Calculated properties

a-SnO₂, one Ar atom, solute at rest in its lowest-energy site in one amorphous cell, centred 1.42 Å from the nearest atom of the solute-free host, minimum solute–host separation r(Ar–O) = 2.47 Å by r²SCAN+rVV10 (remark: a learned potential made the glass; bonds of the glass change) -> Ar Bader charge -0.01 e, Δr_max of the host atoms 1.09 angstrom, glass strain energy 0.63 eV, host distortion energy retained after the gas is removed 0.04 eV